DFT results

Ag3PS3 [R3c]
functional: PBEsol
hole eff. mass (directional harmonic avg.): 0.516 m0

Mg2Zn3O5 (magnesium zinc oxide) [R-3m], under 3 GPa
functional: PBE
hole eff. mass (directional harmonic avg.): 1.208 m0